When neutral Ta_i in Ba3TaSn2O9 (space group P4/mmm, No. 123) (30-atom supercell, referenced to the pure elements) is calculated with r2SCAN+D3(BJ), the formation energy E_f is 5.26 eV.

We ran r2SCAN+SOC on neutral V_C (site 3 of 8) in TaSiC2 (space group R3m, No. 160) (48-atom supercell) and found that its density of electronic states g(E) within roughly 0.4 eV on either side of the Fermi level is 0.276 states/eV per atom.

When Se_S in ZrPS (space group C2/m, No. 12) (on 1 of 10 sublattice sites) is calculated with DFT-LDA (remark: doubtful: it includes the strain energy of another functional's geometry), the substitutional energy is 0.95 eV.

We ran DFT-LDA on a 2D form of InGa2TeSe2 (space group Cm, No. 8) (1 monolayer) (remark: doubtful: it includes the strain energy of another functional's geometry) and found that its heat of formation is -0.41 eV per atom.

When a (1 0 0)-oriented surface of Pb2FeTaO6 (space group I4/m, No. 87) (thickness t = 8.4 Å) is calculated with r2SCAN+rVV10 (remark: not the ground state), the largest single-site spin moment (m_max) is 4.039 μB.

We ran DFT (PBEsol) on Pb2SnSTe2 (space group P-3m1, No. 164) and found that its C44 is 47.91 GPa, its isotropic Poisson ratio (VRH) is 0.254, its longitudinal sound speed in the polycrystalline material is 3.423 km/s, its shear sound speed (polycrystalline) is 1.967 km/s and its θD^el is 209.4 K.

We ran PET-OMAD-S (machine-learned potential) on Ag3CuIn3 (space group P63/mmc) and found that its bulk elastic modulus is 72 GPa.

We ran rVV10 on a 2D form of ordered Sn0.6Ge0.4Se2 (space group C2/m, No. 12) (thickness of 2 layers) and found that its cleaving energy is 0.41 J/m2.

We ran r2SCAN+SOC on a (1 1 0)-oriented surface of L21 HfPd2Sn (thickness t = 11.5 Å) (remark: doubtful: it includes the strain energy of another functional's geometry) and found that its specific surface energy is 1.38 J/m2.

We ran vdW-DF-C09 on a thin film exposing the (010) face of Cu2GeTe3 (~13 Å thick) and found that its electron work function is 4.58 eV.

When the (110) surface of Zr8C3N2 (space group C2/m) (16.7 Å film) is calculated with HSE06 hybrid DFT (remark: doubtful: it includes the strain energy of another functional's geometry), the specific surface energy is 2.22 J/m2.

When the (110) surface of MgZnSe2 (space group I-42d) (6.2 Å film) is calculated with HSE06 hybrid DFT, the CBM depth below vacuum is 3.17 eV.